Simulation summary

Formula & Symmetry & System & Theory & Remark & Result \\
\hline
In₂B₄PSb₅ & P3m1 & +0.75% isotropic strain within the (0001) plane & r2SCAN+rVV10 & - & near-Fermi-level density of states (DOS, window half-width ≈ 0.4 eV) 0.312 states/eV per atom; average in-plane stress (tensile positive) 1.309 GPa \\
VMnPt₄Al₂ & P4mm & strained +2.25% in shear between [100] and [001] & DFT-HSE06 & - & near-Fermi-level density of states (DOS, window half-width ≈ 0.4 eV) 0.236 states/eV per atom; maximum spin magnetic moment on a single atom 4.239 μB \\
Ta₃Nb₄Rh₆ & R-3m & - & DFT-r2SCAN & - & near-Fermi-level density of states (DOS, window half-width ≈ 0.4 eV) 0.832 states/eV per atom \\
GeNiSi & Pnma & with the lattice vectors of GeRuSi & DFT-r2SCAN & - & near-Fermi-level density of states (DOS, window half-width ≈ 0.4 eV) 0.392 states/eV per atom \\
ScPd & Cmmm & - & HSE12s & - & near-Fermi-level density of states (DOS, window half-width ≈ 0.4 eV) 0.504 states/eV per atom \\
Hf5Ge3 & P63/mcm & at 4 GPa & DFT-PBEsol & - & near-Fermi-level density of states (DOS, window half-width ≈ 0.4 eV) 0.475 states/eV per atom \\
Mg₃MoN₃ & Cmcm & - & GAM & doubtful: it relaxed to a cell whose proportions differ from the given one's by over 8% & near-Fermi-level density of states (DOS, window half-width ≈ 0.4 eV) 0.282 states/eV per atom \\
Ni₅AgIn₉ & P31m & - & DFT-r2SCAN & - & near-Fermi-level density of states (DOS, window half-width ≈ 0.4 eV) 0.291 states/eV per atom \\
NbW₂MoS₈ & P3m1 & uniaxial [1-100] strain of -1.2% & DFT-r2SCAN & - & near-Fermi-level density of states (DOS, window half-width ≈ 0.4 eV) 0.194 states/eV per atom \\
YMn₃Ga₉ & C2/m & - & DFT-PBEsol & - & near-Fermi-level density of states (DOS, window half-width ≈ 0.4 eV) 0.634 states/eV per atom \\
La8Sb3As2S3 & C2/m & - & DFT-HSE06 & - & near-Fermi-level density of states (DOS, window half-width ≈ 0.4 eV) 0.301 states/eV per atom \\
MnCo₂Pt₉ & P4/mmm & - & HSE03 & - & near-Fermi-level density of states (DOS, window half-width ≈ 0.4 eV) 0.597 states/eV per atom; spin polarisation in the vicinity of the Fermi level -3.92 %; maximum spin magnetic moment on a single atom 4.337 μB \\
Zr₄Ir₄Si₃Ge & Pm & uniaxial [100] strain of -1.5% & DFT-PBEsol & - & near-Fermi-level density of states (DOS, window half-width ≈ 0.4 eV) 0.538 states/eV per atom; strain energy 2.940 meV/atom; uniaxial stress (tension positive) -3.918 GPa \\
Mn₆S₃SeTe₂ & Cm & with the lattice vectors of Zn₆S₃SeTe₂ & DFT (LDA) & doubtful: the cells may differ in a second way, such as a distortion that only some of them made, so their differences needn't come from the stated change & near-Fermi-level density of states (DOS, window half-width ≈ 0.4 eV) 0.896 states/eV per atom; spin polarisation in the vicinity of the Fermi level -28.50 %; maximum spin magnetic moment on a single atom 4.243 μB \\
Zr₃Co₄Ge₄ & Immm & - & DFT-PBEsol & - & near-Fermi-level density of states (DOS, window half-width ≈ 0.4 eV) 0.741 states/eV per atom \\
tungsten violet oxide & P2/m & +1.5% isotropic strain within the (001) plane & MS-PBEl & - & near-Fermi-level density of states (DOS, window half-width ≈ 0.4 eV) 0.189 states/eV per atom \\
Os₂PO₅ & I4₁/amd & uniaxial [001] strain of -1% & TASK & - & near-Fermi-level density of states (DOS, window half-width ≈ 0.4 eV) 0.093 states/eV per atom \\
V2PdCuS4 & P312 & - & DFT-r2SCAN & - & near-Fermi-level density of states (DOS, window half-width ≈ 0.4 eV) 0.492 states/eV per atom \\
Cu3AgAl3 & P1 & P1 order with 42% unlike pairs & DFT-HSE06 & - & near-Fermi-level density of states (DOS, window half-width ≈ 0.4 eV) 0.227 states/eV per atom \\
MoIr & Pnma & -2% uniaxial strain along [001] & DFT-r2SCAN & - & near-Fermi-level density of states (DOS, window half-width ≈ 0.4 eV) 0.738 states/eV per atom; strain energy 8.701 meV/atom; uniaxial stress (tension positive) -9.026 GPa \\
SnV₃S₅Te₃ & P3m1 & - & r2SCAN+D3(BJ) & - & near-Fermi-level density of states (DOS, window half-width ≈ 0.4 eV) 0.405 states/eV per atom; spin polarisation in the vicinity of the Fermi level 12.36 %; maximum spin magnetic moment on a single atom 1.278 μB \\
MnPt₂Pd₈ & C2/m & antiferromagnetic order between adjacent (001) planes & DFT-PBEsol & - & near-Fermi-level density of states (DOS, window half-width ≈ 0.4 eV) 1.348 states/eV per atom; maximum spin magnetic moment on a single atom 3.882 μB; E − E_FM (FM-initialized reference) -8.79 meV per Mn atom \\
Hf2Zr2C2SeS & P3m1 & P3m1 order with 5% unlike pairs & DFT-HSE06 & - & near-Fermi-level density of states (DOS, window half-width ≈ 0.4 eV) 0.168 states/eV per atom \\
TaTiVSnS8 & P2/m & - & SOGGA11 & - & near-Fermi-level density of states (DOS, window half-width ≈ 0.4 eV) 0.360 states/eV per atom; spin polarisation in the vicinity of the Fermi level 43.73 %; maximum spin magnetic moment on a single atom 1.364 μB \\